DFT results

Crystal	Space group	System	Functional	Remark	Result
aqueous conversion of [Si(C9H6NO)(OH)3] (trigonal bipyramidal, singlet, ligand bound by 1 phenolic O and 1 ring N) to [Si(C9H6NO)(OH)3] (tetrahedral, singlet, ligand bound by 1 phenolic O)	-	ligand, in any protonation state: 8-hydroxyquinolinate	LC-ωPBE-D3(BJ)/SMD//B3LYP-D4 with no outer waters	not checked against measurements	Gibbs energy change under standard-state conditions at 25 °C 2.9 kJ/mol
Cl at the [1-10]-tilt Σ3 (111) symmetric grain boundary in bcc Mo	-	taking the place of molybdenum atoms, 1.45 solute atoms per square nanometre	LAK + Landauer transport	the same calculation in r2SCAN missed its lab check on pure metals' clean boundaries; may not be converged	additional specific resistance due to the solute 0.108 fΩ m²; resistance-area product 0.915 fΩ m²; average probability of electron reflection 51.5 %; conductance per area from the Landauer formula 0.5629 ×10¹⁵ S/m²
zirconium triiodide	P63/mcm, no. 193	-	r²SCAN+rVV10//rev-vdW-DF2	not checked against measurements; has imaginary modes	E_form (from solid Zr and I₂ gas) -1.42 eV/atom
amorphous Al2O3 surface with an OH density of 7.2 nm⁻²	-	reaction Ru(PhEt)(Et-chd) → Ru(PhEt)* + Et-chd (Ru(PhEt)(Et-chd) = (1-ethyl-1,4-cyclohexadiene)(ethylbenzene)ruthenium), lateral cell area: 1.11 nm²	ωB97M-V//r²SCAN+rVV10	not checked against measurements; one patch of a glass that a learned potential made; the slab has a lower form	energy of the separated products relative to the separated reactants 1.49 eV